[HISS] NbTa2Mo3 (Amm2, no. 38), at the lattice parameters of NbW2Mo3: density of states within about 0.2 eV of the Fermi level = 0.570 states/eV per atom
[LDA] Mo4AlSiN2 (P-6m2), on the lattice of Ti4AlSiN2: density of states within about 0.2 eV of the Fermi level = 0.973 states/eV per atom
[LDA] Gd3AlC (Pm-3m, no. 221), -2.4% biaxial strain parallel to (001): density of states within about 0.2 eV of the Fermi level = 0.538 states/eV per atom, spin polarisation near the Fermi level = -18.62 %, largest spin moment on one atom = 6.937 μB
[BEEF-vdW] Sn2PbSi (P3m1, no. 156): density of states within about 0.2 eV of the Fermi level = 0.236 states/eV per atom
[SCAN] Y4MoAl3 (I4/mmm, no. 139), at the lattice parameters of Sc4MoAl3: density of states within about 0.2 eV of the Fermi level = 0.544 states/eV per atom
[BEEF-vdW] PdAuAgSn2 (P3m1, no. 156), at the lattice parameters of PdAuCuSn2: density of states within about 0.2 eV of the Fermi level = 0.314 states/eV per atom
[r2SCAN+rVV10] SiAs (I4mm, no. 107): density of states within about 0.2 eV of the Fermi level = 0.192 states/eV per atom, mean Fermi velocity = 15.84 10⁵ m/s, Drude plasma energy (mean over directions) = 8.158 eV, Drude plasma energy (in the basal plane) = 9.730 eV, Drude plasma energy (along c) = 3.206 eV, resistivity times mean free path, ρλ (mean over directions) = 11.49 10⁻¹⁶ Ω m²
[LAK] CaTiSb2 (R3m, no. 160): density of states within about 0.2 eV of the Fermi level = 0.364 states/eV per atom, mean Fermi velocity = 4.208 10⁵ m/s
[r2SCAN] NbGe (P63/mmc, no. 194): density of states within about 0.2 eV of the Fermi level = 0.884 states/eV per atom, mean Fermi velocity = 4.614 10⁵ m/s, Drude plasma energy (mean over directions) = 5.832 eV, Drude plasma energy (in the basal plane) = 5.277 eV, Drude plasma energy (along c) = 6.806 eV, resistivity times mean free path, ρλ (mean over directions) = 7.778 10⁻¹⁶ Ω m²
[PBEsol] Sc2HfRu3Si3 (Amm2, no. 38): density of states within about 0.2 eV of the Fermi level = 0.365 states/eV per atom, shear modulus (Hill average) = 103.3 GPa, Young's modulus (Hill average) = 261.3 GPa, Poisson's ratio (Hill average) = 0.264, longitudinal speed of sound in a polycrystal = 6.351 km/s, transverse speed of sound in a polycrystal = 3.596 km/s
[r2SCAN+rVV10] full-Heusler MnIr2Al: density of states within about 0.2 eV of the Fermi level = 0.559 states/eV per atom, mean Fermi velocity = 3.319 10⁵ m/s, spin polarisation near the Fermi level = 89.17 %, largest spin moment on one atom = 3.682 μB
[r2SCAN] Mo2AlNi (Cmmm) (remark: doubtful): density of states within about 0.2 eV of the Fermi level = 0.553 states/eV per atom
[LDA] Sc4RuAg3 (P4/mmm, no. 123): density of states within about 0.2 eV of the Fermi level = 0.754 states/eV per atom
[TASK] AsTe2 (C2/m, no. 12): density of states within about 0.2 eV of the Fermi level = 0.329 states/eV per atom
[WC] ordered ZnSe0.5Te0.5 (Pmmn, no. 59): density of states within about 0.2 eV of the Fermi level = 0.332 states/eV per atom
[optB88-vdW] Ga2NSb (Cm, no. 8): density of states within about 0.2 eV of the Fermi level = 0.186 states/eV per atom
[vdW-DF3-opt2] BaIrZnIn (R3m, no. 160): density of states within about 0.2 eV of the Fermi level = 0.653 states/eV per atom, mean Fermi velocity = 3.584 10⁵ m/s
[LAK] MnP-type PdSi: density of states within about 0.2 eV of the Fermi level = 0.266 states/eV per atom
[r2SCAN+rVV10] PdNi3Si4 (Amm2, no. 38), -2% biaxial strain parallel to (100): density of states within about 0.2 eV of the Fermi level = 0.248 states/eV per atom, energy relative to the unstrained cell = 7.696 meV/atom, mean in-plane stress, positive in tension = -5.025 GPa
[optB88-vdW] Cr5Te (Cmmm, no. 65), under 8 GPa pressure: density of states within about 0.2 eV of the Fermi level = 0.844 states/eV per atom
[LDA] NiS2 (Pnnm, no. 58), at the lattice parameters of NiSe2: density of states within about 0.2 eV of the Fermi level = 0.809 states/eV per atom
[HISS] V2In (I4/mmm), +1.5% uniaxial strain along [001]: density of states within about 0.2 eV of the Fermi level = 0.390 states/eV per atom, mean Fermi velocity = 6.157 10⁵ m/s, energy relative to the unstrained cell = 1.889 meV/atom, uniaxial stress, positive in tension = 2.456 GPa
[r2SCAN] V3Ru (Pm-3n, no. 223): density of states within about 0.2 eV of the Fermi level = 0.774 states/eV per atom, shear modulus (Hill average) = 90.72 GPa, Young's modulus (Hill average) = 241.7 GPa, elastic constant C11 = 422.7 GPa, elastic constant C12 = 148.7 GPa, elastic constant C44 = 68.45 GPa
[LDA] Zr5CN4 (P-6m2, no. 187): density of states within about 0.2 eV of the Fermi level = 0.647 states/eV per atom